gaseous OsO was studied in r2SCAN-D4//PBE0-D3(BJ) (remark: spin-orbit coupling is treated only roughly; a ground state's spin is unsure), where its energy of the broken-symmetry singlet relative to the quintet equals 8.9 kJ/mol and its ΔE_T–Q (E_triplet − E_quintet) equals 11.8 kJ/mol.
gaseous [Mo(OH)4]2 was studied in PBE0-D3(BJ) (remark: a ground state's spin is unsure), where its energy of the broken-symmetry singlet relative to the quintet equals -0.7 kJ/mol.
gaseous [Mo(OEt)4]2 was studied in r2SCAN-D4//PBE0-D3(BJ) (remark: a ground state's spin is unsure), where its energy of the broken-symmetry singlet relative to the quintet equals -53.2 kJ/mol.